{"formula": "Nb₃Co₅Ni₃", "sg": "Cm, monoclinic", "xc": "MACE-MPA-0 (machine-learned potential)", "shear modulus (Hill average) [GPa]": 97.96, "Young's modulus (Hill average) [GPa]": 256.1, "highest zone-centre vibration of the computed cell [cm⁻¹]": 236.4, "energy of mixing from Nb3Co8 and Nb3Ni8 in the C2/m structure [meV/atom]": -0.976}
{"formula": "hcp Pd", "sg": "P63/mmc", "case": "(10-10) surface, 9.4 Å film", "xc": "PW91", "work function [eV]": 5.2, "lab value": "Pd (Fm-3m): work function = 4.99 eV (Richardson value, thermionic emission)"}
{"formula": "In", "sg": "R-3m", "case": "(10-11) surface, 8.6 Å film", "xc": "PBE", "work function [eV]": 3.9, "lab value": "In (tetragonal, I4/mmm): work function = 4.12 eV"}
{"formula": "MgZnSe2", "sg": "P4/mmm", "case": "(110) surface, 8.2 Å film", "xc": "CHGNet 0.3.0 (machine-learned potential)", "surface energy [J/m²]": 0.2}
{"formula": "CsRbTeSe₄", "sg": "Cm, monoclinic", "case": "neutral antisite tellurium on the selenium sublattice (Te_Se) (site 1 of 2), simulation box of 28 atoms", "xc": "HSE06@PBE", "calculated widest gap near the Fermi level [eV]": 1.650, "calculated gap between filled and empty levels [eV]": 1.650}
{"formula": "Ga2AlAs3", "sg": "P3m1", "case": "neutral Al vacancy, 54-atom cell", "xc": "r2SCAN", "remark": "doubtful: the moment doesn't fit the electron count, so bands are partly filled on this k-mesh", "net spin moment of the cell [μB]": 1.251, "largest spin moment on one atom [μB]": 0.146}
{"formula": "ordered Mg₀.₅Cd₀.₅S", "sg": "P3m1, trigonal", "case": "(112̄0) face, 4.1 Å slab", "xc": "PBE", "mean distance to the nearest neighbour [Å]": 2.407, "distance between the film's outermost nuclei [Å]": 2.474, "shortest distance between two atoms [Å]": 2.380}
{"formula": "HfTiO4", "sg": "I-4m2", "case": "(100) surface, 3.9 Å film", "xc": "PBE", "mean distance to the nearest neighbour [Å]": 1.904, "distance between the film's outermost nuclei [Å]": 3.261, "shortest distance between two atoms [Å]": 1.790}